VTa2O6 (space group C2/m, No. 12), calculated at 300 K
functional: r2SCAN+U
cubic forces at classical thermal displacements percent of harmonic: 15
four phonon percent of heat carrying phonons scattering: 7
tunnelling percent of conductivity: 6

CuGdO2 (space group R-3m, No. 166), calculated at 600 K
functional: r2SCAN meta-GGA
cubic forces at classical thermal displacements percent of harmonic: 28
four phonon percent of heat carrying phonons scattering: 25
tunnelling percent of conductivity: 3

marcasite-type FeP2 (space group Pnnm, No. 58), calculated at 300 K
functional: r2SCAN meta-GGA
cubic forces at classical thermal displacements percent of harmonic: 11
four phonon percent of heat carrying phonons scattering: 6
tunnelling percent of conductivity: 0.00

ordered In0.125Ga0.875As (space group F-43m, No. 216), calculated at 600 K
functional: r2SCAN meta-GGA
cubic forces at classical thermal displacements percent of harmonic: 23
four phonon percent of heat carrying phonons scattering: 17

K2AgAs (space group Cmcm), at 300 K
functional: r2SCAN+rVV10
cubic forces at classical thermal displacements percent of harmonic: 25
four phonon percent of heat carrying phonons scattering: 11
tunnelling percent of conductivity: 8

double perovskite TaHoEu2O6, calculated at 300 K
functional: r2SCAN meta-GGA
cubic forces at classical thermal displacements percent of harmonic: 16
four phonon percent of heat carrying phonons scattering: 7
tunnelling percent of conductivity: 11

MnSrOSe (space group P21/m, No. 11), calculated at 300 K
functional: r2SCAN meta-GGA
cubic forces at classical thermal displacements percent of harmonic: 22
four phonon percent of heat carrying phonons scattering: 15
tunnelling percent of conductivity: 3

MnZn4OS4 (space group Cm, No. 8), calculated at 300 K
functional: r2SCAN meta-GGA
cubic forces at classical thermal displacements percent of harmonic: 21
four phonon percent of heat carrying phonons scattering: 12
tunnelling percent of conductivity: 2

BaLa2O4 (space group Cmcm), at 300 K
functional: r2SCAN meta-GGA
cubic forces at classical thermal displacements percent of harmonic: 16
four phonon percent of heat carrying phonons scattering: 16
tunnelling percent of conductivity: 11

Cu4Tl3NaTe2O12 (space group C2/m, No. 12), calculated at 300 K
functional: r2SCAN meta-GGA
cubic forces at classical thermal displacements percent of harmonic: 16
four phonon percent of heat carrying phonons scattering: 22
tunnelling percent of conductivity: 42

SrZnS2O8 (space group R-3, No. 148), calculated at 300 K
functional: r2SCAN meta-GGA
cubic forces at classical thermal displacements percent of harmonic: 12
four phonon percent of heat carrying phonons scattering: 15
tunnelling percent of conductivity: 19

NiP2O7 (space group P21, No. 4), calculated at 300 K
functional: r2SCAN+U
cubic forces at classical thermal displacements percent of harmonic: 13
four phonon percent of heat carrying phonons scattering: 24
tunnelling percent of conductivity: 8